At the rev-vdW-DF2 level, a cluster of 5 Pt atoms on the clean rutile TiO<sub>2</sub>(110) surface (lowest form found, unreacted with the surface) (remark: the same calculation in r2SCAN+rVV10 missed its lab check; depends on the slab's thickness) shows a −E<sub>form</sub> per atom of the adsorbed cluster, relative to isolated adatoms (positive = stable) of 1.61 eV, a detachment energy of one atom to an isolated adatom of 2.17 eV, an excess energy per atom relative to the bulk metal of 1.76 eV and a fragmentation energy, N → 3 + 2 atoms, both fragments adsorbed of 2.92 eV.
According to RPBE, a 2-atom Sb cluster on bare RuO2(110) (lowest form found, unreacted with the surface) (remark: the same calculation in r2SCAN+rVV10 missed its lab check; the slab's magnetism may be an artefact; a cluster changed between flat and heaped in this method) has a −E<sub>form</sub> per atom of the adsorbed cluster, relative to isolated adatoms (positive = stable) of 0.49 eV, a detachment energy of one atom to an isolated adatom of 0.98 eV and an energy released per atom on forming the adsorbed cluster from free gas-phase atoms (positive if exothermic) of 2.52 eV.
According to rev-vdW-DF2, a 3-atom Zn cluster on Si(111), with one CH3 on each top Si atom (lowest form found, unreacted with the surface) (remark: the same calculation in r2SCAN+rVV10 missed its lab check; may include a change of the surface itself) has a −E<sub>form</sub> per atom of the adsorbed cluster, relative to isolated adatoms (positive = stable) of 0.07 eV, a detachment energy of one atom to an isolated adatom of 0.17 eV, an excess energy per atom relative to the bulk metal of 0.94 eV and an energy released per atom on forming the adsorbed cluster from free gas-phase atoms (positive if exothermic) of 0.16 eV.
According to GGA-PBEsol, a 2-atom Ni cluster on bare Ge(100), with buckled dimers (p(2×2)) (lowest form found, including any reaction with the surface) (remark: the same calculation in r2SCAN+rVV10 missed its lab check; an atom lies within the surface; the lowest form lies wholly beneath the top layer; it reacts with the surface, and a lower structure may well be missing) has a −E<sub>form</sub> per atom of the adsorbed cluster, relative to isolated adatoms (positive = stable) of -0.35 eV.